Computed values

- Th3Pd3Sb4 [I-43d]: r²SCAN volume per atom 24 Å³/atom